crystal & symmetry & case & theory & remark & result \\
\hline
half-Heusler GePtTi & - & +1.6% equibiaxial strain in (001), other strain components zero & GW (G0W0@PBE) & - & calculated lowest direct bandgap 2.044 eV \\
monoclinic ordered GeS$_{1.5}$Se$_{0.5}$ & Pm, No. 6 & - & LDA & - & lowest Γ-point phonon frequency excluding acoustic modes (imaginary reported as negative) 96.51 cm⁻¹ \\
ScAlB2N4 & Pm & - & SevenNet-0 (machine-learned potential) & - & mean atomic volume 8.8 Å³/atom \\
monoclinic Mg$_2$OS$_3$Zr & Cm, No. 8 & - & GGA-PBEsol & doubtful: the cell and its end members may not have kept one structure & enthalpy of mixing ΔH$_{mix}$ from the C2/m end members Mg$_2$ZrO$_4$ and Mg$_2$ZrS$_4$ 73.37 meV/atom \\
rhombohedral BaH$_6$Pd & R-3m, No. 166 & - & RPA@r2SCAN & - & ΔH$_f$ -0.26 eV/atom \\
Ni2CuGa & P4/mmm & - & OFR2 & - & mean atomic volume 11.2 Å³/atom \\
hexagonal BaIn$_2$P$_2$ & P6$_3$/mmc, No. 194 & - & evGW@r2SCAN & - & calculated band gap 0.74 eV \\
orthorhombic ordered HgS$_{0.2}$Se$_{0.6}$Te$_{0.2}$ & Imm2, No. 44 & - & Stillinger-Weber (force field) & without LO-TO splitting & ω$_{max}$(Γ) 333 cm⁻¹ \\
Ca6Si2SO & C2/m & - & GGA-PBEsol & - & bulk modulus B$_0$ 51 GPa \\
rhombohedral BiFe$_2$NaO$_6$ & R3, No. 146 & - & revTPSS & - & calculated band gap 0.00 eV \\
LuAl3O6 & R3 & - & GGA-PBEsol & - & ⟨ε$_∞$⟩ 3.724; directionally averaged long-wavelength refractive index 1.930; n$_e$ − n$_o$ -0.036 \\
HfSnO4 & Pmmm & - & GGA-PBEsol & - & Debye temperature derived from elastic moduli 498.0 K \\